Calculated properties

When amorphous Si62Al38 oxynitride with 22% N is calculated with r2SCAN with HSE06's shift (remark: a learned potential made the glass), the theoretical Tauc gap is 5.78 eV and the refractive index at 633 nm is 1.668.
When non-crystalline zinc tin gallium oxide (Sn/(Zn+Sn+Ga) = 0.31, Ga/(Zn+Sn+Ga) = 0.3) is calculated with r2SCAN+rVV10 (remark: a learned potential made the glass), the density is 5.905 g/cm3, the Young's modulus is 113 GPa, the average cation coordination number is 4.90, the average bond length is 1.995 Å and the E$_{form}$ is -1.77 eV atom⁻¹.
We ran r2SCAN with HSE06's shift on non-crystalline Se-Ge-Sb (38 at.% Ge and 19 at.% Sb, balance Se) (remark: a learned potential made the glass; this method failed a lab check: Tauc gap, between like materials) and found that its theoretical Tauc gap is 0.715 eV.
When non-crystalline silicon lanthanum oxide (La/(Si+La) = 0.27) is calculated with r2SCAN+rVV10 (remark: a learned potential made the glass), the density is 3.571 g/cm3, the Young's modulus is 68.5 GPa, the average cation coordination number is 4.75, the average bond length is 1.967 Å and the E$_{form}$ is -3.20 eV atom⁻¹.
When non-crystalline Se-As-Ge-Sb (14 at.% As, 5 at.% Ge and 5 at.% Sb, balance Se) is calculated with r2SCAN+rVV10 (remark: a learned potential made the glass), the density is 4.416 g/cm3, the Young's modulus is 14.0 GPa, the mean coordination is 2.30, the average bond length is 2.425 Å and the E$_{form}$ is -0.0286 eV atom⁻¹.
When non-crystalline BSiON (22.6 at.% B, 15.7 at.% Si, 55 at.% O and 6.8 at.% N) is calculated with r²SCAN (remark: a learned potential made the glass), the static relative permittivity ε$_r$ is 3.86.
When non-crystalline hafnium aluminum oxide (Hf$_{0.85}$Al$_{0.15}$O$_{1.925}$) is calculated with r2SCAN with HSE06's shift (remark: a learned potential made the glass), the theoretical Tauc gap is 5.53 eV and the refractive index at 633 nm is 2.042.
We ran r2SCAN+rVV10 on amorphous Sn62In38 oxide (remark: a learned potential made the glass) and found that its density is 6.744 g/cm3, its Young's modulus is 119 GPa, its average cation coordination number is 5.86, its average bond length is 2.104 Å and its E$_{form}$ is -1.77 eV atom⁻¹.